Simulation summary

| Formula | Symmetry | Method | V/N [Å³ per atom] |
|---|---|---|---|
| monoclinic Ga3Al2PSb2As2 | Cm | PET-OMat-S (machine-learned potential) | 25.5 |